First-principles data

At the r2SCAN+U level, Tl$_{4}$VF$_{7}$ in C2/m, No. 12 shows a minimum vanadium–fluorine bond distance d$_{min}$ of 1.91 Å and a minimum thallium–fluorine bond distance d$_{min}$ of 2.46 Å.
According to r2SCAN, Hf$_{6}$P$_{2}$N in C2/m, No. 12 has a minimum hafnium–nitrogen bond distance d$_{min}$ of 2.21 Å and a minimum hafnium–phosphorus bond distance d$_{min}$ of 2.64 Å.
At the r2SCAN level, Y$_{11}$Co$_{4}$Ga$_{9}$ in Cmmm, No. 65 shows a minimum yttrium–cobalt bond distance d$_{min}$ of 2.66 Å, a minimum cobalt–gallium bond distance d$_{min}$ of 2.71 Å and a minimum yttrium–gallium bond distance d$_{min}$ of 3.01 Å.
According to r2SCAN, AgAu$_{3}$Al in P2$_{1}$/c, No. 14 has a minimum gold–aluminum bond distance d$_{min}$ of 2.56 Å and a minimum silver–aluminum bond distance d$_{min}$ of 2.79 Å.